At the r²SCAN level, Cu₂AlBS₄ (space group I4̄) shows a largest shear thickness coupling k2 of 0.5 %, a largest clamped film e31f of 0.22 C/m² and a largest harvesting figure of 0.6 GPa. At the HSE level, C₁₄H₁₄CoN₂O₈ (space group P1̄) shows an electronic permittivity of 3.23, a refractive index of 1.80, a birefringence of 0.606, a reflectance below the gap of 0.081 and an electronic polarisability of 34.6 Å³ per formula unit. At the r2SCAN+rVV10 level, Ba₂ZrSe₂S₂ (space group I4/mmm) (at 300 K) shows a lattice thermal conductivity (a) of 2.7 W/(m K), a lattice thermal conductivity (b) of 2.7 W/(m K) and a lattice thermal conductivity (c) of 1.3 W/(m K). According to r2SCAN+rVV10 and r2SCAN, La₃BiS₆ (space group R3̄) has a mean longitudinal polar phonon of 35 meV. At the r2SCAN + SOC level, holes in BaAu₂F₁₂ (space group P4̄m2) (remark: The holes are so heavy that they may hop rather than move in bands, which the calculation assumes) shows a highest power factor over relaxation time (300 K) of 9.3 ×10¹⁰ W/(m K² s), a highest power factor over relaxation time (600 K) of 14 ×10¹⁰ W/(m K² s) and a highest power factor over relaxation time (900 K) of 13 ×10¹⁰ W/(m K² s). According to r²SCAN, ν-DyBO₃ (at 300 K) has a frequency below which heat is carried in 100 nm grains (50%) of 68 cm-1 and a frequency below which heat is carried in 100 nm grains (90%) of 218 cm-1. According to r²SCAN, Mg₂OsH₆ (space group Fm3̄m) has a formation energy of -0.40 eV/atom. At the r²SCAN level, Pr₂Ta₂O₇Cl₂ (space group C2/m) shows an isochoric specific heat at 298 K of 0.317 J/(g K). At the r2SCAN + SOC level, holes in stillwellite-type BaBPO₅ shows a Seebeck coefficient at 300 K (doping 1e+18 per cm³) of 616 μV/K, a Seebeck coefficient at 300 K (doping 1e+19 per cm³) of 418 μV/K, a Seebeck coefficient at 300 K (doping 1e+20 per cm³) of 231 μV/K and a Seebeck coefficient at 300 K (doping 1e+21 per cm³) of 81 μV/K. According to HSE06 + SOC, holes in P2S7 (space group P21/c) has a highest power factor over relaxation time (300 K) of 7.8 ×10¹⁰ W/(m K² s), a highest power factor over relaxation time (600 K) of 11 ×10¹⁰ W/(m K² s) and a highest power factor over relaxation time (900 K) of 12 ×10¹⁰ W/(m K² s). According to r2SCAN + SOC, holes in Ba2CaSi4B2O14 (space group I-42m) (remark: The holes are so heavy that they may hop rather than move in bands, which the calculation assumes) has a Seebeck coefficient at 300 K (doping 1e+18 per cm³) of 778 μV/K, a Seebeck coefficient at 300 K (doping 1e+19 per cm³) of 580 μV/K, a Seebeck coefficient at 300 K (doping 1e+20 per cm³) of 382 μV/K and a Seebeck coefficient at 300 K (doping 1e+21 per cm³) of 194 μV/K. At the r2SCAN+U level, MgZnV₄O₁₀ (space group Amm2) (at 600 K) shows a frequency below which heat is carried in 100 nm grains (50%) of 92 cm-1 and a frequency below which heat is carried in 100 nm grains (90%) of 631 cm-1.